DFT results

[PBEsol] LaTi2SbO6 (space group Cm): formation energy per atom = -2.72 eV per atom
[PBE] TaWMoN3 (space group P3m1): formation energy per atom = -0.50 eV per atom
[AM05] Co2TiRuSi8 (space group Pmm2) (remark: doubtful: it includes the strain energy of another functional's geometry): formation energy per atom = -0.45 eV per atom
[PBE] CsTe2O6 (space group Fd-3m): formation energy per atom = -1.14 eV per atom